Computed values

Calculations on ZnCr2N (P63/mmc) with optB88-vdW yield an energy of formation of -0.4 eV/atom.
Calculations on In5GaP5As (P3m1) with GFN1-xTB (tight binding) yield a bulk modulus of 66 GPa.
Calculations on Ag3Ti2 (I4/mmm) (under 15 GPa pressure) with HSEsol yield a net moment of 0.4 μB/atom.
Calculations on ordered NiSCl0.5I0.5 (Pmm2) with SCAN+rVV10 yield a density of states within about 0.2 eV of the Fermi level of 0.643 states/eV per atom.
Calculations on GaAg8 (I4/mmm) with r2SCAN meta-GGA yield a lattice constant a of 8.620 Å, a lattice constant c of 4.155 Å, a density of 10.03 g/cm³ and a mean distance to the nearest neighbour of 2.853 Å.
With GGA-PBEsol, we obtain for HgPb4Se2Te3 (I4mm) an energy of formation of -0.3 eV/atom.
With HSE06 hybrid DFT, we obtain for ordered Tl2CSe0.5S2.5 (C2) (remark: doubtful: it includes the strain energy of another functional's geometry) an energy of formation of -0.1 eV/atom.
With GGA-PBEsol, we obtain for La6Sb3PSe2 (C2/m) (on the lattice of La6As3PSe2) a bulk modulus of 94 GPa.
Calculations on PdCoB2 (P21/c) with DFT-LDA yield a density of states within about 0.4 eV of the Fermi level of 0.470 states/eV per atom.
Calculations on ordered Mg0.25Cd0.75Se0.25Te0.75 (P3m1) with GGA-PBEsol yield a hole mass (harmonic mean over directions) of 0.221 m_e, a shear modulus (Hill average) of 12.98 GPa, a Young's modulus (Hill average) of 35.31 GPa, an elastic constant C11 of 60.54 GPa and an elastic constant C12 of 35.20 GPa.
With GGA-PBEsol, we obtain for Si2SO3 (C2) (C2 order with 38% unlike pairs) an energy relative to the C2 order with 54% unlike pairs of -19.58 meV/atom.
With GGA-PBEsol, we obtain for SnCo7 (Fm-3m) (with the lattice vectors of Rh7Sn) a net moment of 1.5 μB/atom.
Calculations on Ni7Co (R-3m) (on the lattice of Fe7Co) with GGA-PBEsol yield a mean distance to the nearest neighbour of 2.418 Å and a mean distance from the Ni site to its 8 nearest neighbours of 2.421 Å.
With PET-MAD-S 1.6 (machine-learned potential), we obtain for Mo2Y2C3 (C2/m) a volume of 15 Å³/atom.
Calculations on CoMnGe (I4mm) with HSE06 hybrid DFT (remark: doubtful: it relaxed to a cell whose proportions differ from the given one's by over 8%) yield a computed band gap of 0.0 eV.
Calculations on SrLi2O2 (P-3m1) with WC yield a hole mass (harmonic mean over directions) of 1.058 m_e.
Calculations on Zn2MgRb2S4 (C2/m) with GGA-PBEsol yield a mean distance from the Mg site to its 10 nearest neighbours of 2.917 Å.
With GLLB-SC, we obtain for In3Ga4AlP8 (Pm) (+2.25% shear strain between [100] and [010]) a computed smallest direct gap of 1.866 eV.
With HSE06 hybrid DFT, we obtain for RuCoTa (P63/mmc) an elastic Debye temperature of 429.3 K.
Calculations on IrCo3Ni (Imm2) (-2% biaxial strain in the (010) plane) with GGA-PBEsol yield a density of states within about 0.4 eV of the Fermi level of 1.316 states/eV per atom, a largest spin moment on one atom of 1.601 μB, an energy relative to the unstrained cell of 11.48 meV/atom and a mean in-plane stress, positive in tension of -8.353 GPa.
Calculations on Sc4CoRh5Sn4 (Pm) with PET-OMat-S (machine-learned potential) yield a volume of 18 Å³/atom.
Calculations on AuPd2Nb (R-3m) (with the lattice vectors of VPd2Au) with DFT-LDA yield a density of states within about 0.2 eV of the Fermi level of 0.695 states/eV per atom and a mean Fermi velocity of 5.575 10⁵ m/s.
Calculations on Nb3Ta4 (P6/mmm) (with the lattice vectors of Ta4V3) with HSE06 hybrid DFT yield an elastic constant C33 of 520.0 GPa, an elastic constant C44 of 63.66 GPa, a Poisson's ratio (Hill average) of 0.369, a longitudinal speed of sound in a polycrystal of 5.376 km/s, a transverse speed of sound in a polycrystal of 2.447 km/s and an elastic Debye temperature of 325.4 K.
Calculations on Al2Bi2BaO7 (R32) (uniaxial [0001] strain of -3%) with TPSS yield a computed band gap of 3.5 eV.
With GGA-PBEsol, we obtain for V2Mo2C3 (R3m) (under 12 GPa pressure) a volume of 10 Å³/atom.
Calculations on Ge2Bi2S2Te3 (R3m) ((0001) in-plane biaxial strain of +0.8%) with r2SCAN+rVV10 yield a lattice constant a of 4.163 Å, a lattice constant c of 51.31 Å, a density of 6.534 g/cm³, a mean distance to the nearest neighbour of 2.836 Å, a shortest distance from S to its first shell of neighbours of 2.580 Å and a longest distance from S to its first shell of neighbours of 2.730 Å.
Calculations on C10H7Sb3 (P-1) with r2SCAN+D3(BJ) yield a volume of 15 Å³/atom.
Calculations on ZnCaPH (R-3m) with MACE-MPA-0+D3(BJ) (machine-learned potential) yield a bulk modulus of 66 GPa.
With PET-OMat-S+D3(BJ) (machine-learned potential), we obtain for In2Zn5S8 (I-4m2) (uniaxial [110] strain of +1.6%) a volume of 21 Å³/atom.
Calculations on InNbF3 (Pm-3m) with SCAN yield an energy of formation of -1.8 eV/atom.
With CHGNet 0.3.0+D3(BJ) (machine-learned potential), we obtain for C2H2N2S2 (Pbca) (under 3 GPa pressure) a lowest optical phonon at the zone centre (negative if imaginary) of 32.87 cm⁻¹.
Calculations on C2H8MgN2O4S2 (P21/c) (under 2 GPa pressure) with DFT-LDA yield a computed band gap of 4.3 eV.